| crystal | symmetry | case | method | calculated energy gap [eV] | lab value |
|---|---|---|---|---|---|
| Co2Ge2La2N(010) surface | C2/m, no. 12 | film thickness 3.9 Å | HSE06 hybrid DFT | 0.0 | - |
| lanthanum(III) selenide (La2Se3) | P21/m, no. 11 | (010)-oriented surface, film thickness 10.6 Å | HISS | 2.4 | bulk La2Se3 (I-43d): band gap 2.3 eV |